{"compound": "the reaction (CH3)2NNH2* → N(CH3)2* + NH2* on Ru(0001) precovered with 1.3 PhEt per nm²", "system": "1.59 nm² cell, PhEt: ethylbenzene", "method": "optB88-vdW//rev-vdW-DF2", "remark": "the same calculation in rev-vdW-DF2 missed its lab check on clean surfaces' barriers", "ETS − EIS, with the adsorbed reactant as initial state [eV]": 0.31}
{"compound": "decomposition of chemisorbed or physisorbed SiH₂Cl to surface-bound SiH₂ and Cl on Si/Ti-terminated Ti₅Si₃(0001)", "method": "rev-vdW-DF2", "remark": "this method missed its lab check; the program warned about an electronic state; the barrier may be too low, as DFT didn't follow the whole path", "ETS − EIS, with the adsorbed reactant as initial state [eV]": 0.42}